First-principles data

| Formula | Case | Functional | Remark | in-plane IR intensity per cell (x + y) [km/mol] |
|---|---|---|---|---|
| α-cristobalite SiO₂(101) with a single-silanol density of 4.9 nm⁻² | band of the Hf-O stretch of O bonded to Hf and Ti (mixed with the Hf-O stretch of OH bonded to Hf; one mode per cell) at the reacting site after the step Hf-O-H* + Ti(OMe)4 → Hf-O-Ti(OMe)3* + MeOH (earlier: HfCl4 binds at O-H and loses Cl as HCl, then H2O replaces the grafted group's Cl with OH, releasing HCl (three times)), cell covering 1.6 square nanometres | DFT (PBEsol) | not checked against measurements; the product may have lower forms; less sure, as it couples to atoms that were held; rough, from few k-points | 420 |